LAK on r²SCAN geometries gives a Zn atom (bonded to 4 O at 2.01 to 2.07 Å) in amorphous Ga-Zn oxide (Ga:Zn = 1:5) (defect-free, quenched sample 4) (remark: such values missed their lab check; a learned potential made the glass) a QCC C_Q for Zn-67 of -16.2 MHz.